First-principles data

Ba$_{9}$Zn$_{4}$N (barium zinc nitride) (I4/m, #87) was studied in r2SCAN, where its average net Bader charge per Ba atom equals 0.91 e, its average net Bader charge per Zn atom equals -1.58 e and its average net Bader charge per N atom equals -1.84 e.
Within r²SCAN+rVV10, Pb(SeH)Br (C2/m, #12) is found to have an average net Bader charge per Pb atom of 1.06 e, an average net Bader charge per H atom of -0.05 e, an average net Bader charge per Se atom of -0.37 e and an average net Bader charge per Br atom of -0.64 e.
Within r2SCAN, ZrO2 (Pbca) is found to have a formation enthalpy of -3.68 eV per atom. When ZrO2 (baddeleyite, P21/c) is measured, the formation enthalpy is -1100.6 kJ/mol.
Ti$_{8}$Nb intermetallic (I4/mmm, #139) was studied in r2SCAN, where its distance between nearest titanium atoms equals 2.87 Å and its shortest Ti–Nb distance equals 2.92 Å.
Within r2SCAN, ScCrZn4 (F-43m) is found to have a Re(ε) at 633 nm of 1.3 and an ε$_{2}$ at 633 nm of 31.
Within r2SCAN, YAu$_{3}$Al$_{7}$ intermetallic (R$\bar{3}$c, #167) is found to have a DOS at the Fermi level of 0.18 per eV per atom.
Within r2SCAN, Ti$_{2}$Nb$_{3}$Mo$_{2}$ intermetallic (C2/m, #12) is found to have an imaginary part of the dielectric constant due to interband transitions at 3 eV of 19 and an imaginary part of the dielectric constant due to interband transitions at 5 eV of 16.
CoCu intermetallic (R$\bar{3}$m, #166) was studied in r2SCAN, where its Re(ε) at 633 nm equals -13 and its ε$_{2}$ at 633 nm equals 19.